First-principles data

| Compound | Space group | System | Theory | Remark | Result |
|---|---|---|---|---|---|
| SnPbSeTe | - | two-dimensional crystal | DFT-PBE | - | mean distance to the nearest neighbour 2.866 Å; height between the outermost atoms 3.043 Å; lattice constant a 4.485 Å; lattice constant b 4.491 Å; mean distance from the Pb site to its 3 nearest neighbours 3.086 Å |
| δ′-LiAl3 | - | under +4.5% shear between [001] and [110] | DFT-PBE | - | mean distance to the nearest neighbour 2.804 Å; shortest distance from Al to its first shell of neighbours 2.804 Å; longest distance from Al to its first shell of neighbours 2.895 Å |
| Ga5Al3Te8 | P3m1 | on the lattice of Ga5Al3Se8 | PBE+D3(BJ) | - | mean distance to the nearest neighbour 2.480 Å; mean distance from the Te site to its 3 nearest neighbours 2.576 Å |
| InGa2P3 | I-4m2, #119 | constrained to the InGa2As3 lattice | DFT-PBEsol | - | mean distance to the nearest neighbour 2.492 Å; mean distance from the P site to its 4 nearest neighbours 2.516 Å |
| PdAl2Si2 | P-3m1, #164 | constrained to the PdAl2Ge2 lattice | DFT (LDA) | - | mean distance to the nearest neighbour 2.583 Å; mean distance from the Si site to its 7 nearest neighbours 2.716 Å |
| NaMnH3 | Pm-3m, #221 | +1.5% biaxial strain in (111), no Poisson relaxation | DFT-PBEsol | not the ground state | mean distance to the nearest neighbour 2.017 Å; shortest distance from H to its first shell of neighbours 1.865 Å; longest distance from H to its first shell of neighbours 1.865 Å |
| AuCuSn2 | P-3m1, #164 | +3% strain along the [1-100] axis, no transverse cell relaxation | DFT-PBEsol | - | mean distance to the nearest neighbour 2.685 Å; shortest distance from Cu to its first shell of neighbours 2.617 Å; longest distance from Cu to its first shell of neighbours 2.764 Å |
| In6TeS5 | - | two-dimensional crystal, uniaxially strained by +1.5% along a shortest lattice vector | DFT-PBEsol | - | mean distance to the nearest neighbour 2.545 Å; height between the outermost atoms 5.475 Å; shortest distance from S to its first shell of neighbours 2.510 Å; longest distance from S to its first shell of neighbours 2.541 Å; transverse strain in the plane -0.409 % |
| magnesium selenide (MgSe) | P63mc, #186 | under +2.4% shear between [11-20] and [1-100] | DFT-PBE | - | mean distance to the nearest neighbour 2.590 Å; shortest distance from Mg to its first shell of neighbours 2.588 Å; longest distance from Mg to its first shell of neighbours 2.602 Å |
| RbBe2BO3F2 | R32, #155 | constrained to the KBe2BO3F2 lattice | DFT-PBEsol | - | mean distance to the nearest neighbour 1.595 Å; mean distance from the Rb site to its 6 nearest neighbours 2.765 Å |
| Sc4AlN5 | R-3m | +1.2% shear strain between [11-20] and [1-100] | DFT-PBE | - | mean distance to the nearest neighbour 2.200 Å; shortest distance from N to its first shell of neighbours 2.121 Å; longest distance from N to its first shell of neighbours 2.247 Å |
| MoReS4 | - | two-dimensional crystal, -0.8% equibiaxial in-plane strain | DFT-PBE | - | mean distance to the nearest neighbour 2.395 Å; height between the outermost atoms 3.298 Å; shortest distance from Mo to its first shell of neighbours 2.407 Å; longest distance from Mo to its first shell of neighbours 2.460 Å |